DFT results

tetragonal Sr2Ti2Bi2OF2 (100) [No. 139], 6.1 Å film; BEEF-vdW (remark: doubtful); density of electronic states g(E) within roughly 0.2 eV on either side of the Fermi level: 0.481 states/eV per atom